Calculated properties

- Ge(100)-2×1 with the dangling bond of every dimer atom saturated by one H, etch step (*Ge)2(*GeH)GeH + HF(g) → (*Ge)2GeHF + *GeH2 (HF breaking the Ge-Ge dimer bond), supercell cross-section 1.28 nm²: r2SCAN+rVV10 Ge-F distance at the transition state (a bond that the reaction forms) 2.31 Å, Ge-H distance at the transition state (a bond that the reaction forms) 2.10 Å, F-H distance at the transition state (a bond that the reaction breaks) 0.99 Å, Ge-Ge distance at the transition state (a bond that the reaction breaks) 3.32 Å, lower bound on the transition state's imaginary frequency 203 cm-1
- 2×1-reconstructed Si0.5Ge0.5(100) surface, one F per dimer atom, etch step (*Ge)2(*SiF)GeF + F(g) → (*Ge)2GeF2 + *SiF• (F• breaking the Ge-Si dimer bond, from the Ge side), 1.22 nm^2 surface supercell: r2SCAN+rVV10 (remark: its electronic state is in doubt; one random arrangement of the alloy) Ge-F distance at the transition state (a bond that the reaction forms) 1.75 Å, Ge-Si distance at the transition state (a bond that the reaction breaks) 2.73 Å, lower bound on the transition state's imaginary frequency 91 cm-1
- α-cristobalite SiO2(101) with 4.9 single silanols per nm², etch step (*O)GeF3 + HF(g) → *OH + GeF4(g) (HF breaking the last Ge-O back bond; once the site has reacted with 2 HF; Ge in place of the reacting Si atom; the site also has a dative bond to *OH), 1.63 nm² cell: r2SCAN+rVV10 (remark: the reference surface relaxed to a lower form; the saddle covers only part of the step) Ge-F distance at the transition state (a bond that the reaction forms) 1.97 Å, O-H distance at the transition state (a bond that the reaction forms) 1.36 Å, F-H distance at the transition state (a bond that the reaction breaks) 1.09 Å, Ge-O distance at the transition state (a bond that the reaction breaks, shorter of two) 1.89 Å, Ge-O distance at the transition state (a bond that the reaction breaks, longer of two) 4.00 Å, lower bound on the transition state's imaginary frequency 598 cm-1
- Si(111) capped by a monolayer of H, one on each topmost Si, etch step (*Si)GeH3 + HF(g) → *SiH + GeH3F(g) (HF breaking the last Ge-Si back bond), 1.15 nm^2 surface supercell: r2SCAN+rVV10 Ge-F distance at the transition state (a bond that the reaction forms) 2.07 Å, Si-H distance at the transition state (a bond that the reaction forms) 1.73 Å, F-H distance at the transition state (a bond that the reaction breaks) 1.29 Å, Ge-Si distance at the transition state (a bond that the reaction breaks) 2.81 Å, lower bound on the transition state's imaginary frequency 1001 cm-1